Simulation summary

MoC on 2.2 nm HfO2 and 1 nm SiO2, cap plane with 2 Y, contact plane with 2 Ta and 2 Ti was studied in GGA-PBE, where its W_sep equals 5.25 J m⁻².